{"compound": "baddeleyite-type TiO2", "space_group": "P21/c", "system": "S on O's site, site 4e at 0.05 0.74 0.54", "method": "r2SCAN with HSE06 band edges", "remark": "further charges may be stable", "charge-state transition level (4+/0) referenced to the VBM [eV]": 2.09, "charge-state transition level (4+/0) under the CBM [eV]": 1.75}